At the GGA-PBE level, tetragonal PtBi₂ (I4/mmm) (remark: without LO-TO splitting) shows a maximum zone-center phonon frequency (no LO-TO splitting) of 93 cm^-1.

According to r2SCAN0, a Si_{Al} center (site 3 of 3) in tetragonal GaAl₇As₈ (P4̄m2) (1/14 substitution) has a calculated HOMO-LUMO energy gap ΔEHL of 0.000 eV.

At the HSE06@PBE level, cubic GaAs (110) (6.1-Å-thick slab) shows a calculated bandgap of 0.90 eV. When bulk GaAs (cubic, F-43m) is measured, the band gap is 1.42 eV (direct).

According to PBE+D3(BJ), a neutral Liᵢ center in berndtite (SnS₂) (P3̄m1) (27-atom simulation cell, S-rich chemical potentials) has a defect formation enthalpy ΔHf of -1.67 eV.

At the GGA-PBEsol level, Fe2W2Ni (Cmmm) shows an E_f of 0.07 eV per atom.

According to r²SCAN, Se substituting for S in β-GaS (P63/mmc) (1 in 16) (remark: doubtful: it includes the strain energy of another functional's geometry) has a substitution energy of 0.24 eV.

At the GLLB-SC level, a 2D sheet of hexagonal BN (P6̄m2) (2-layer-thick film) shows an average electron effective mass of 0.55 m_0.

According to LDA, the (110) surface of Na4H3F (P4/mmm) (12.0 Å film) (remark: doubtful: it includes the strain energy of another functional's geometry) has an E_surf of 0.43 J/m².

At the rev-vdW-DF2 level, a 2D sheet of PbO-type FeTe (1 monolayer) shows an E_f of 0.05 eV per atom.

At the WC level, In4CN3 (Pm-3m) shows an average DOS within approximately ±0.4 eV of the Fermi level of 0.327 states/eV per atom.

According to GGA-PBEsol, trigonal AlB₂N₃ (112̄0) (P3m1) (6.9-Å-thick slab) has an ionization potential of 5.15 eV.

At the vdW-DF-C09 level, a Ni_{Co} center in Heusler MnCo₂Ge (doped with 12.5% nickel) shows an average DOS within approximately ±0.4 eV of the Fermi level of 0.510 states/eV per atom, a net spin magnetic moment per cell of 20.23 μB and a highest spin moment of any atom of 3.040 μB.

At the GGA-PBE level, the (10-10) surface of NiFe (R-3m) (4.3 Å film) shows a WF of 4.23 eV.

According to rev-vdW-DF2, TaMoS2Se2 (Pm) has an average DOS within approximately ±0.2 eV of the Fermi level of 0.542 states/eV per atom.

According to PET-OMat-S (machine-learned potential), the (11-20) surface of B3N2P (P3m1) (6.9 Å film) has an E_surf of 0.57 J/m².

At the GGA-PBEsol level, the (11-20) surface of 2H-SiC (P63mc) (7.7 Å film, hydrogen-capped) shows a conduction band minimum below the vacuum level of 2.26 eV.

At the optB88-vdW level, Zr2Ag (I4/mmm) shows an average DOS within approximately ±0.2 eV of the Fermi level of 0.655 states/eV per atom and a Fermi-surface average of vF of 4.088 10⁵ m/s.

According to r²SCAN, an In_{Cd} center (site 2 of 2) in trigonal CdZn₂Se₃ (P3m1) (1/6 substitution) (remark: doubtful: the moment doesn't fit the electron count, so bands are partly filled on this k-mesh) has a net spin magnetic moment per cell of 0.778 μB and a highest spin moment of any atom of 0.145 μB.

According to optB88-vdW, a Bi_{Te} center in trigonal Hf₂S₂SeTe (P3m1) (1/4 substitution) (remark: doubtful) has an average DOS within approximately ±0.4 eV of the Fermi level of 0.249 states/eV per atom.

At the PBE+D3(BJ) level, a 2D sheet of rhombohedral InGaSSe (R3m) (3-layer-thick film) (remark: doubtful) shows a conduction band minimum below the vacuum level of 5.35 eV.

According to GGA-PBEsol, a neutral V_{La} center in hexagonal La₂O₃ (30-atom supercell) has a calculated maximum gap around the Fermi energy of 3.922 eV and a calculated HOMO-LUMO energy gap ΔEHL of 0.000 eV. Experimentally, undoped La2O3 (P-3m1) has a band gap of 6.0 eV (approximate).

According to PBE+D3(BJ), rhombohedral Bi₂Se₃ has a lattice parameter a of 4.141 Å, a unit cell dimension c of 28.38 Å, a mass density of 7.741 g cm⁻³, an average distance from each atom to its closest neighbor of 2.903 Å and a mean interlayer d-spacing of 9.459 Å. When it is measured, a = 4.14, c = 28.6 Å (Sb2Te3 type) and the density is 7500 kg/m³.

At the optB88-vdW level, orthorhombic HfSnS₄ (Imma) shows a calculated Eg (direct) of 0.406 eV.

At the GGA-PBE level, tetragonal ZrTiO₄ (100) (I4̄m2) (5.9-Å-thick slab) shows an average distance from each atom to its closest neighbor of 1.903 Å, a distance between the top and bottom atomic planes of the slab of 4.867 Å and a separation of the closest pair of atoms of 1.751 Å.